DFT results

| crystal | system | method | remark | transition level above the valence band top at +2% biaxial strain in the (001) plane in the most favourable orientation (+1/0) [eV] |
|---|---|---|---|---|
| c-Si | pair made of Te at a substitutional site and Te at a substitutional site, most stable geometry for each charge state | HSE06 hybrid DFT | a charge isn't stable at this strain | 0.849 |